Q: What does r²SCAN ΔSCF on r²SCAN+rVV10 geometries give for an O atom (bonded to C and Ti) of intact adsorbed Ti(OMe)4 on a-HfO2 (6.7 OH/nm²) (coverage 0.84 per nm²) (remark: its lab check passed, but had no case like this; one small patch, and a learned potential made the glass; a bond of the surface opens)?
A: The BE(O 1s) relative to E_vac of the surface prior to adsorption (single-line experimental calibration) is 536.38 eV, the oxygen 1s core-electron binding energy shift (ΔCEBE) from the same level in the substrate is 2.03 eV, the initial-state part of BE(O 1s) − BE(substrate O 1s) is 1.49 eV and the final-state relaxation term in BE(O 1s) − BE(substrate O 1s) is 0.54 eV.

Task: estimate the HSE06 ΔSCF on r²SCAN+rVV10 geometries result for an O atom (in a molecule with no bond to the surface; bonded to C and Si; accepting an H bond from O; one of 2 alike) of intact adsorbed SiMe2(OMe)2 on α-cristobalite SiO2 (101) with silanol number αOH = 4.9 nm⁻² (single silanols) (coverage 0.61 per nm²) (remark: its lab check passed, but had no case like this).
Answer: BE(O 1s) relative to E_vac of the surface prior to adsorption (single-line experimental calibration) 538.14 eV and oxygen 1s core-electron binding energy shift (ΔCEBE) from the same level in the substrate 0.18 eV

Q: What does r²SCAN ΔSCF on r²SCAN+rVV10 geometries give for a surface O atom (bonded to H, and to C of the adsorbate; accepting an H bond from O, donating an H bond to O; 1.4 Å above the adsorbate-free surface's top heavy atom) beside reacted acetone (turned into C3H7O2 (with OH from the slab, on Ti)) on hydroxylated anatase TiO2(001) surface (4.7 terminal OH/nm²) (coverage 0.78 per nm²) (remark: the real surface's full reconstruction is left out; other products may be lower)?
A: The BE(O 1s) relative to E_vac of the surface prior to adsorption (single-line experimental calibration) is 538.28 eV, the oxygen 1s core-electron binding energy shift (ΔCEBE) from the same level in the substrate is 2.63 eV, the initial-state part of BE(O 1s) − BE(substrate O 1s) is 0.57 eV and the final-state relaxation term in BE(O 1s) − BE(substrate O 1s) is 2.06 eV.

Task: estimate the r²SCAN ΔSCF on r²SCAN+rVV10 geometries result for an O atom (in C4H10AlO4; bonded to C and Al; accepting an H bond from O) of the adsorbed product of the step O-AlMe(OiPr)* + O3 → O-Al(OiPr)(OOOMe)* (earlier: AlMe2(OiPr) monomer binds at O-H and loses Me as CH4) on (0001)-oriented α-Al2O3 with its surface hydroxylated to 15.3 bridging OH per nm² (coverage 0.73 per nm²) (remark: its lab check passed, but had no case like this; the product may have lower forms).
Answer: BE(O 1s) relative to E_vac of the surface prior to adsorption (single-line experimental calibration) 534.73 eV, oxygen 1s core-electron binding energy shift (ΔCEBE) from the same level in the substrate 0.49 eV, initial-state part of BE(O 1s) − BE(substrate O 1s) 0.12 eV and final-state relaxation term in BE(O 1s) − BE(substrate O 1s) 0.37 eV